Within r2SCAN, orthorhombic PtGa$_{2}$Al [Cmcm] is found to have an energy of formation of -0.5 eV per atom.
tetragonal MnRuGe$_{4}$ [I4/mcm] was studied in r2SCAN, where its energy of formation equals -0.1 eV per atom.
Within r2SCAN, NaPtF5 [C2/c] is found to have an energy of formation of -2.0 eV per atom.
hexagonal Cu$_{2}$SbTe [P-6m2] was studied in r2SCAN, where its energy of formation equals 0.0 eV per atom.
orthorhombic Na$_{2}$NpCl$_{5}$ [Cmcm] was studied in r²SCAN+U, where its energy of formation equals -2.2 eV per atom.
monoclinic Ba$_{2}$CaAg$_{2}$S$_{4}$ [C2/m] was studied in r²SCAN+rVV10, where its energy of formation equals -1.7 eV per atom.
Within r2SCAN, rhombohedral Y$_{4}$MgRuZn$_{2}$ [R-3m] is found to have an energy of formation of -0.3 eV per atom.
monoclinic C$_{8}$H$_{18}$Cl$_{4}$N$_{2}$O$_{4}$Pt [P2$_{1}$/c] was studied in r²SCAN+rVV10, where its energy of formation equals -0.5 eV per atom.
cubic K$_{3}$VTe$_{4}$ [I-43m] was studied in r²SCAN+rVV10, where its energy of formation equals -0.9 eV per atom.
tetragonal Y$_{4}$Rh$_{2}$IrCu [P4/mmm] was studied in r2SCAN, where its energy of formation equals -0.7 eV per atom.
orthorhombic Sc$_{5}$MnPt$_{6}$ [Immm] was studied in r2SCAN, where its energy of formation equals -1.2 eV per atom.
rhombohedral Sc$_{2}$BiS [R3m] was studied in r2SCAN, where its energy of formation equals -1.4 eV per atom.